DFT results

Calculations on an In atom (bonded to 5 O; 3.06 Å from the defect) at interstitial H (charge +1; as a hydroxyl; nearest metals Ga at 2.3 Å, Ga at 2.6 Å, In at 2.8 Å, In at 3.1 Å and In at 3.1 Å) in a-InGaZnO4 cooled at a rate of 3 × 10¹² K/s with LAK on r2SCAN geometries (remark: such values missed their lab check, which had only other elements; a learned potential made the glass; the sign means little, as η is near 1) yield a ¹¹⁵In NMR quadrupolar coupling parameter C_Q of 195 MHz.